DFT results

RhCo₂Pt₂Al₅ (P4/mmm)
functional: r²SCAN
volume: 13.0 Å³/atom